{"compound": "NH2/NH-terminated β-Si3N4(0001) (6.0 and 6.0 nm⁻², respectively)", "system": "etch step (*N)2(*NH)Si(NH2) + HF(g) + H2O(g) → (*N)2SiF(NH2)···*NH2 + H2O(g) (HF adding across the Si-N back bond (to *NH), with H2O as the proton's relay), 1.50 nm² slab cell", "method": "ωB97M-V//r2SCAN+rVV10 with a CCSD(T) cluster correction", "remark": "not checked against measurements; a better way to the gas may need less", "desorption energy of the volatile product [eV]": 0.66}
{"compound": "α-cristobalite SiO2(101) with 4.9 Q3 silanols (single Si-OH) per nm²", "system": "reaction O-H* + Co(acac)2 → O-Co(acac)* + Hacac (first ligand exchange), in-plane supercell area 1.63 nm²", "method": "rev-vdW-DF2//r2SCAN+rVV10", "remark": "not checked against measurements", "desorption energy of the gas-phase product [eV]": 0.90}
{"compound": "otherwise clean InN(10-10)", "system": "reaction NH3(g) + C2H5* → NH2* + C2H6(g) (exchange with a surface group; the molecule's H atom bonds to the surface group's C atom, and the rest of the molecule stays on the surface) at a surface In atom, a neighbouring N bears H, 1.61 nm² cell", "method": "r2SCAN+rVV10", "remark": "not checked against measurements; includes a rearrangement after desorption", "desorption energy of the gas-phase product [eV]": -0.28}
{"compound": "Ge(110), with one F on each top Ge atom", "system": "etch step (*Ge)GeF3 + Br(g) → *Ge• + GeBrF3(g) (Br• breaking the last Ge-Ge back bond; once the site has reacted with 2 F2), 1.36 nm² cell", "method": "r2SCAN+rVV10", "remark": "not checked against measurements; other bonds change too", "desorption energy of the volatile product [eV]": 0.64}
{"compound": "bare rutile GeO2(110)", "system": "etch step *Ge + *OH + HBr(g) → *Ge-Br + H2O(g) (HBr turning OH into H2O; once the site has reacted with 1 HBr), 1.07 nm² cell", "method": "RPBE//r2SCAN+rVV10", "remark": "not checked against measurements; a better way to the gas may need less; sensitive to the slab's thickness", "desorption energy E_des of the volatile product [eV]": 1.15}